With dielectric-dependent range-separated hybrid r2SCAN, we obtain for the N adatom defect in free-standing monolayer MoSi2N4 a maximum stable defect charge q_max of 1 e and a lowest stable charge state of -1 e. Calculations on Zn on Ti's site in rutile TiO2 (P42/mnm) with r2SCAN with HSE06 band edges yield a most positive thermodynamically stable charge state of 1 e and a minimum stable charge state of -2 e. With r2SCAN with HSE06 band edges, we obtain for an erbium substitutional on silicon in Si2CN4 (Aea2, no. 41) (remark: this method missed its lab check) a most positive thermodynamically stable charge state of 3 e and a minimum stable charge state of -1 e. With DD-RSH-CAM, we obtain for a niobium substitutional on aluminum in gallium aluminum arsenide (Ga7AlAs8) (F-43m, no. 216) (ordered phase of the alloy) a most positive thermodynamically stable charge state of 1 e and a minimum stable charge state of 0.00 e. Calculations on a nickel interstitial defect in indium aluminum phosphide (InAl3P4) (P-43m, no. 215) (ordered phase of the alloy) with HSE (remark: a lower state may be missing; a charge may not be stable; this method missed its lab check) yield a most positive thermodynamically stable charge state of 2 e. With DD-RSH-CAM, we obtain for a silver interstitial defect in γ-InSe (R3m, no. 160) (remark: a lower state may be missing; this method missed its lab check) a most positive thermodynamically stable charge state of 1 e and a minimum stable charge state of 0.00 e. With r2SCAN+rVV10 with HSE06 band edges, we obtain for a niobium substitutional on gallium in gallium aluminum antimonide (GaAlSb2) (P-4m2, no. 115) (ordered phase of the alloy) (remark: a charge may not be stable) a most positive thermodynamically stable charge state of 1 e and a minimum stable charge state of 0.00 e. With r2SCAN with HSE06 band edges, we obtain for a platinum interstitial defect in hafnium zirconium oxide (HfZrO4) (Cmmm, no. 65) (remark: a further charge may be stable; a lower state may be missing) a most positive thermodynamically stable charge state of 4 e. With HSE, we obtain for Au on Mg's site in MgZnSe2 (P-4m2) (an ordered alloy) (remark: a lower state may be missing; a further charge may be stable) a most positive thermodynamically stable charge state of 1 e and a minimum stable charge state of -1 e. With HSE, we obtain for Li on Al's site in In3AlAs4 (P-43m) (an ordered alloy) (remark: a further charge may be stable) a most positive thermodynamically stable charge state of 0.00 e and a minimum stable charge state of -2 e. Calculations on a tungsten interstitial defect in gallium aluminum phosphide (Ga3AlP4) (P-43m, no. 215) (ordered phase of the alloy) with DD-RSH-CAM (remark: a lower state may be missing; a charge may not be stable; this method missed its lab check) yield a most positive thermodynamically stable charge state of 3 e. With HSE, we obtain for As on S's site in Zn4SeS3 (P-43m) (an ordered alloy) (remark: a charge may not be stable; not checked against measurements) a most positive thermodynamically stable charge state of 2 e.